First-principles data

With DFT (PBEsol), we obtain for ordered Ge0.5Si0.5O2 [No. 20] a hole effective mass m_h* harmonically averaged over directions of 2.582 mₑ. With DFT (PBEsol), we obtain for HfGeSi2O8 [No. 44] (pressurized to 5 GPa) a hole effective mass m_h* harmonically averaged over directions of 1.523 mₑ. Calculations on scandium orthoaluminate (ScAlO3) [No. 8] (-1.6% uniaxial deformation along [100]) with DFT (PBEsol) (remark: doubtful) yield a hole effective mass m_h* harmonically averaged over directions of 1.594 mₑ. Calculations on Sr2MgSn2O7 [No. 113] with LAK (remark: doubtful) yield a hole effective mass m_h* harmonically averaged over directions of 1.445 mₑ. With DFT (PBE), we obtain for Ga8P7Sb [Cm] a hole effective mass m_h* harmonically averaged over directions of 0.189 mₑ. Calculations on SrPbZr2O6 [No. 25] (-0.8% isotropic strain within the (010) plane) with DFT (PBEsol) (remark: doubtful) yield a hole effective mass m_h* harmonically averaged over directions of 1.879 mₑ. With PBEsol+U, we obtain for Mg3Zn2CdS3Se3 [No. 157] (uniaxial [0001] strain of +2.4%, laterally clamped) a hole effective mass m_h* harmonically averaged over directions of 0.358 mₑ. With r2SCAN meta-GGA, we obtain for thenardite (disodium sulfate) (-1.5% isotropic strain within the (001) plane) (remark: doubtful) a hole effective mass m_h* harmonically averaged over directions of 3.668 mₑ. Calculations on Ba4Hf3ZrS12 [No. 2] (-3% uniaxial deformation along [001]) with r2SCAN meta-GGA yield a hole effective mass m_h* harmonically averaged over directions of 0.418 mₑ, a strain energy per atom of 9.060 meV/atom and an applied uniaxial stress (σ > 0 for tension) of -3.994 GPa. Calculations on HfZrSi2O8 [I-4] (+2% uniaxial strain along [001]) with GLLB-SC yield a hole effective mass m_h* harmonically averaged over directions of 1.651 mₑ. With DFT (PBEsol), we obtain for ordered Hg0.5Zn0.5S [No. 186] a hole effective mass m_h* harmonically averaged over directions of 0.163 mₑ, an arithmetic mean of the Voigt and Reuss shear moduli of 22.23 GPa, a Hill Young's modulus E_H of 60.04 GPa, a single-crystal elastic constant C11 of 91.60 GPa and a single-crystal elastic constant C12 of 51.56 GPa. Calculations on Ba2ZrTiO6 [No. 123] (+3% uniaxial deformation along [110]) with r2SCAN meta-GGA yield a hole effective mass m_h* harmonically averaged over directions of 1.339 mₑ, a strain energy per atom of 9.518 meV/atom and an applied uniaxial stress (σ > 0 for tension) of 7.580 GPa.